Computed values

Compound, Space group, Case, Functional, Remark, Result
4H-SiC, -, "iridium-on-silicon substitution, polytype 4H, site Si_h, q = +1, carrier scattering excluded, direction-averaged", HSE06 (partly with r2SCAN force constants) + T-matrix and Boltzmann transport, "the same calculation in r2SCAN missed its lab check on dopants that give free carriers; the defect's scattering is probably a little low; rough, as it's largely extrapolated to long waves; from a small supercell, whose images affect the defect strongly", lattice thermal conductivity at 300 K for a defect concentration of 1 × 10²¹ cm⁻³ 39.8 W m-1 K-1
alpha-Al2O3, -, "selenium-on-oxygen substitution, direction-averaged, at a neutral defect density of 1e20 cm^-3", r2SCAN + T-matrix and Boltzmann transport, this method missed its lab check, "phonon thermal conductivity at 300 K with the defect's mass mismatch but unchanged force constants 32.5 W m-1 K-1; κL (300 K, defect IFC perturbation only) 31.1 W m-1 K-1"
MgO, -, "fluorine-on-oxygen substitution, 1E20 defects/cc, defect charge +1, free-carrier scattering off", PBEsol (partly with r2SCAN force constants) + T-matrix and Boltzmann transport, the same calculation in r2SCAN missed its lab check on dopants that give free carriers, phonon thermal conductivity at 300 K with the defect's mass mismatch but unchanged force constants 54.0 W m-1 K-1
wurtzite AlN, P63mc, "interstitial Fe, charge +1, 3 unpaired electrons, no free-carrier scattering, averaged over directions", r2SCAN + T-matrix and Boltzmann transport, this method missed its lab check on dopants that give free carriers; the defect's scattering is probably a little low; leaves out scattering by the defect's spin or reorientation, phonon thermal conductivity at 300 K and a defect density of 1 × 10¹⁷ cm⁻³ 344 W m-1 K-1; lattice thermal conductivity at 300 K for a defect concentration of 1 × 10¹⁸ cm⁻³ 336 W m-1 K-1; κL at 300 K with 1 × 10¹⁹ defects/cm³ 282 W m-1 K-1; lattice thermal conductivity at 300 K for a defect concentration of 1 × 10²⁰ cm⁻³ 147 W m-1 K-1; lattice thermal conductivity at 300 K for a defect concentration of 1 × 10²¹ cm⁻³ 49.9 W m-1 K-1
zinc-blende Ge0.5Si0.5, -, "oxygen at an interstitial site, ordered approximant, 1×10²⁶ neutral defects/m³", HSE06 (partly with r2SCAN force constants) + T-matrix and Boltzmann transport, "the same calculation in r2SCAN missed its lab check; from a small supercell, whose images affect the defect strongly; the real, disordered material conducts heat much less well; rough, as an atom is too loosely held to be harmonic", "lattice thermal conductivity (T = 300 K, boundary mean free path Λb = 20 nm) 8.63 W m-1 K-1; lattice thermal conductivity (T = 300 K, boundary mean free path Λb = 100 nm) 19.1 W m-1 K-1; lattice thermal conductivity (T = 300 K, boundary mean free path Λb = 1000 nm) 37.1 W m-1 K-1"
InAs, -, "fluorine-on-arsenic substitution, charge state 0, off-center F resembling a vacancy-interstitial pair, defect density 1e20 cm⁻³", r2SCAN + T-matrix and Boltzmann transport, "this method missed its lab check; the host's gap nearly or wholly closes in this functional; rough, as a distortion around the defect is nearly unstable", "lattice thermal conductivity (T = 300 K, boundary mean free path Λb = 20 nm) 2.25 W m-1 K-1; lattice thermal conductivity (T = 300 K, boundary mean free path Λb = 100 nm) 3.67 W m-1 K-1; lattice thermal conductivity (T = 300 K, boundary mean free path Λb = 1000 nm) 5.67 W m-1 K-1"
β-Ga2O3, No. 12, "fluorine-on-oxygen substitution, threefold-coordinated O site with two octahedral Ga neighbors, charge state +1, free-carrier scattering neglected, defect concentration 1×10²⁰ cm⁻³, lattice parameters b < c < a", HSE06 (partly with r2SCAN force constants) + T-matrix and Boltzmann transport, the same calculation in r2SCAN missed its lab check on dopants that give free carriers; the defect's scattering is probably a little low, κL along a at 300 K 11.8 W m-1 K-1; κL along b at 300 K 18.5 W m-1 K-1; lattice thermal conductivity κL along c* at 300 K 15.8 W m-1 K-1
rhombohedral ZnInGaO4, No. 160, "magnesium-on-gallium substitution, ordered cell, q = -1, no phonon-electron scattering, isotropic average", r2SCAN + T-matrix and Boltzmann transport, "this method missed its lab check on dopants that give free carriers; the defect's scattering is probably a little low; the real, disordered material conducts heat much less well", phonon thermal conductivity at 300 K and a defect density of 1 × 10¹⁷ cm⁻³ 24.8 W m-1 K-1; lattice thermal conductivity at 300 K for a defect concentration of 1 × 10¹⁸ cm⁻³ 24.8 W m-1 K-1; κL at 300 K with 1 × 10¹⁹ defects/cm³ 24.7 W m-1 K-1; lattice thermal conductivity at 300 K for a defect concentration of 1 × 10²⁰ cm⁻³ 23.8 W m-1 K-1; lattice thermal conductivity at 300 K for a defect concentration of 1 × 10²¹ cm⁻³ 19.0 W m-1 K-1
bixbyite In2O3, No. 206, "antimony-on-indium substitution, In(S6) site, q = +2, without phonon-carrier scattering, n_def = 1e20 cm⁻³", r2SCAN + T-matrix and Boltzmann transport, this method missed its lab check on dopants that give free carriers, phonon thermal conductivity at 300 K with the defect's mass mismatch but unchanged force constants 13.4 W m-1 K-1
Si, -, "substitutional cobalt atom, neutral charge state, 1 unpaired electron, defect concentration 1 × 10²⁰ cm⁻³", HSE06 (partly with r2SCAN force constants) + T-matrix and Boltzmann transport, "the same calculation in r2SCAN missed its lab check; leaves out scattering by the defect's spin or reorientation; rough, as its electronic state depends on the k-points", "phonon thermal conductivity at 300 K with the defect's mass mismatch but unchanged force constants 127 W m-1 K-1; κL (300 K, defect IFC perturbation only) 52.4 W m-1 K-1"
c-BAs, -, "yttrium-on-boron substitution, charge state 0, off-center Y resembling a vacancy-interstitial pair, defect density 1e20 cm⁻³", HSE06 (partly with r2SCAN force constants) + T-matrix and Boltzmann transport, "the same calculation in r2SCAN missed its lab check; from a small supercell, whose images affect the defect strongly", "phonon thermal conductivity at 300 K with the defect's mass mismatch but unchanged force constants 199 W m-1 K-1; κL (300 K, defect IFC perturbation only) 110 W m-1 K-1"
cubic diamond (C), -, "nickel at an interstitial site, charge-neutral", r2SCAN + T-matrix and Boltzmann transport, this method missed its lab check, phonon thermal conductivity at 300 K and a defect density of 1 × 10¹⁷ cm⁻³ 2270 W m-1 K-1; lattice thermal conductivity at 300 K for a defect concentration of 1 × 10¹⁸ cm⁻³ 2050 W m-1 K-1; κL at 300 K with 1 × 10¹⁹ defects/cm³ 1260 W m-1 K-1; lattice thermal conductivity at 300 K for a defect concentration of 1 × 10²⁰ cm⁻³ 338 W m-1 K-1
GaN, -, "niobium-on-gallium substitution, charge state +2, free-carrier scattering neglected, defect concentration 1 × 10²⁰ cm⁻³, directionally averaged", HSE06 (partly with r2SCAN force constants) + T-matrix and Boltzmann transport, "the same calculation in r2SCAN missed its lab check on dopants that give free carriers; the defect's scattering is probably a little low; from a small supercell, whose images affect the defect strongly", "lattice thermal conductivity (T = 300 K, boundary mean free path Λb = 20 nm) 17.5 W m-1 K-1; lattice thermal conductivity (T = 300 K, boundary mean free path Λb = 100 nm) 41.6 W m-1 K-1; lattice thermal conductivity (T = 300 K, boundary mean free path Λb = 1000 nm) 86.4 W m-1 K-1"